DFT results

Task: estimate the ωB97X-D3(BJ) result for gaseous OsH2⁻ (quartet, anion of: osmium dihydride).
Answer: q$_{Hirshfeld}$(Os) -0.51 e, Hirshfeld net atomic charge on each hydrogen -0.24 e, Hirshfeld spin on Os 2.94 and Hirshfeld atomic spin population of each H 0.03

Task: estimate the DFT-r2SCAN result for interstitial Au in alpha-quartz silicon(IV) oxide [P3$_{2}$21] (M$_{tot}$ = 1 μ_B at q = 0, M$_{tot}$ = 0 μ_B at q = -1, metastable state at q = -1) (remark: one charge is never the lowest (negative U); such values missed their lab check).
Answer: reorganization energy in charge state 0, from the optimized geometry of charge state -1 1.15 eV, Huang–Rhys factor S for relaxation in charge state 0 from the geometry of charge state -1 28, 1D effective phonon energy ħΩ, charge 0, 0/-1 CCD 32 meV, reorganization energy in charge state -1, from the optimized geometry of charge state 0 1.27 eV, Huang–Rhys factor S for relaxation in charge state -1 from the geometry of charge state 0 29 and 1D effective phonon energy ħΩ, charge -1, 0/-1 CCD 35 meV